DFT results

HSE06 on r2SCAN+rVV10 geometries run on polar orthorhombic (Pca21) ZrO2 with Al on 12.5% of the cation sites and compensating vacancies on 3.12% of the O sites, with the dopants filling adjacent cation planes in turn, normal to the polar phase's c axis, stress-free, Zr28Al4O62 cell, uniform polarization reversal with oxygen crossing the cation planes, through Pbcm (remark: not checked against measurements; the polar phase is strongly distorted) finished: switching barrier = 119.4 meV per formula unit
DFT (LDA) run on polar orthorhombic (Pca21) HfO2 with La on 6.25% of the cation sites and compensating vacancies on 1.56% of the O sites, film orientation (001), biaxial strain -2%, one Hf30La2O63 SQS, switching path: uniform, via tetragonal (remark: not checked against measurements; the tetragonal structure is distorted) finished: switching barrier = 67.4 meV per formula unit, energy of the reversed state relative to the start, with the dopants left in place = 48.1 meV per formula unit, spontaneous polarization (half the charge switched along c) = 53.7 μC/cm²
DFT (r2SCAN) run on wurtzite AlN co-doped with Zn (8.33% of cation sites) and Ti (8.33% of cation sites), (0001) epitaxial film, biaxial strain of +3%, alloy modelled by one Al40Zn4Ti4N48 SQS, spatially uniform P reversal passing through hexagonal BN-like layers (remark: not checked against measurements) finished: switching barrier = 169.9 meV per formula unit, energy of the reversed state relative to the start, with the dopants left in place = 2.9 meV per formula unit, spontaneous polarization (half the charge switched along c) = 115.6 μC/cm²
DFT-PBEsol run on polar o-phase Hf0.5Zr0.5O2 (Pca21, No. 29) with anion-site fractions of 3.12% N and 3.12% F, fully relaxed, one Hf16Zr16O60N2F2 SQS, uniform shift-across (SA) switching path through Pbcm, O passing through the cation planes (remark: not checked against measurements) finished: switching barrier = 150.2 meV per formula unit, energy of the reversed state relative to the start, with the dopants left in place = 10.5 meV per formula unit, spontaneous polarization (half the charge switched along c) = 66.0 μC/cm²
DFT (LDA) run on Y-doped wurtzite AlN with Y on 33.3% of cation sites, (0001) epitaxial film, biaxial strain of +1%, alloy modelled by one Al32Y16N48 SQS, spatially uniform P reversal passing through hexagonal BN-like layers (remark: not checked against measurements) finished: switching barrier = 250.6 meV per formula unit, energy of the reversed state relative to the start, with the dopants left in place = 0.9 meV per formula unit
DFT (r2SCAN) run on wurtzite AlN co-doped with Mg (16.7% of cation sites) and Si (16.7% of cation sites), (0001) film under 0% biaxial strain, one quasirandom Al32Mg8Si8N48 supercell, lowest of the unconstrained polarization-reversal paths found, 48 f.u. reversed (remark: not checked against measurements) finished: switching barrier = 84.2 meV per formula unit
DFT (LDA) run on polar orthorhombic (Pca21) ZrO2 with N on 3.12% of the anion sites and compensating vacancies on 1.56% of the O sites, (001) film at 0% biaxial strain, Zr32O61N2 cell, uniform polarization reversal with the polar and spacer layers swapping roles (remark: not checked against measurements) finished: switching barrier = 49.8 meV per formula unit, energy of the reversed state relative to the start, with the dopants left in place = 35.9 meV per formula unit, spontaneous polarization (half the charge switched along c) = 53.1 μC/cm²
r2SCAN+rVV10 run on wurtzite GaN co-doped with Ca (16.7% of cation sites) and Ti (16.7% of cation sites), (0001) epitaxial film, biaxial strain of 0%, alloy modelled by one Ga32Ca8Ti8N48 SQS, spatially uniform P reversal passing through hexagonal BN-like layers (remark: not checked against measurements) finished: switching barrier = 380.1 meV per formula unit, energy of the reversed state relative to the start, with the dopants left in place = 0.4 meV per formula unit, spontaneous polarization (half the charge switched along c) = 120.4 μC/cm²
HSE06 on r2SCAN+rVV10 geometries run on wurtzite GaN co-doped with Sr (4.17% of cation sites) and Si (4.17% of cation sites), stress-free, single Ga44Sr2Si2N48 special quasirandom structure, lowest-barrier path found without constraints for polarization reversal in 48 formula units (remark: not checked against measurements) finished: switching barrier = 101.4 meV per formula unit
DFT-PBEsol run on polar orthorhombic (Pca21) ZrO2 with Er on 6.25% of the cation sites and compensating vacancies on 1.56% of the O sites, uniform switching with polar-spacer interchange, (111) film, ε_biax = -2%, one quasirandom Zr30Er2O63 cell (remark: not checked against measurements) finished: switching barrier = 31.5 meV per formula unit, energy of the reversed state relative to the start, with the dopants left in place = 19.0 meV per formula unit, spontaneous polarization (half the charge switched along c) = 53.0 μC/cm²
DFT-PBEsol run on polar orthorhombic HfO2 (Pca2₁) with N on 3.12% of anion sites, charge-compensated by vacancies on 1.56% of O sites, film normal (111), +2% biaxial strain, Hf32O61N2 supercell, collective polarization reversal through the tetragonal phase (remark: not checked against measurements; the tetragonal structure is distorted) finished: switching barrier = 47.4 meV per formula unit, energy of the reversed state relative to the start, with the dopants left in place = -1.0 meV per formula unit, spontaneous polarization (half the charge switched along c) = 45.8 μC/cm²
DFT (r2SCAN) run on polar orthorhombic (Pca21) ZrO2 with La on 6.25% of the cation sites and compensating vacancies on 1.56% of the O sites, (111) film under -3% biaxial strain, one quasirandom Zr30La2O63 supercell, lowest of the unconstrained polarization-reversal paths found, 32 f.u. reversed (remark: not checked against measurements) finished: switching barrier = 28.8 meV per formula unit
DFT (LDA) run on polar orthorhombic (Pca21) Hf0.5Zr0.5O2 with Ho on 6.25% of the cation sites and compensating vacancies on 1.56% of the O sites, stress-free cell, one SQS of composition Hf15Zr15Ho2O63, uniform +P to -P reversal, polar ↔ spacer layers (remark: not checked against measurements) finished: switching barrier = 42.8 meV per formula unit, energy of the reversed state relative to the start, with the dopants left in place = 17.7 meV per formula unit, spontaneous polarization (half the charge switched along c) = 51.3 μC/cm²
DFT (LDA) run on wurtzite ZnO with Na on 8.33% of the cation sites and Ga on 8.33% of the cation sites, stress-free, one quasi-random Zn40Na4Ga4O48 cell, lowest unconstrained path found for polarization reversal in 48 formula units (remark: not checked against measurements) finished: switching barrier = 53.7 meV per formula unit
HSE06 on r2SCAN+rVV10 geometries run on wurtzite GaN co-doped with Mg (6.25% of cation sites) and Mo (2.08% of cation sites), stress-free, single Ga44Mg3MoN48 special quasirandom structure, lowest-barrier path found without constraints for polarization reversal in 48 formula units (remark: not checked against measurements) finished: switching barrier = 97.8 meV per formula unit
HSE06 on r2SCAN+rVV10 geometries run on wurtzite GaN co-doped with Mg (8.33% of cation sites) and Ta (4.17% of cation sites), stress-free, single Ga42Mg4Ta2N48 special quasirandom structure, lowest-barrier path found without constraints for polarization reversal in 48 formula units (remark: not checked against measurements) finished: switching barrier = 102.0 meV per formula unit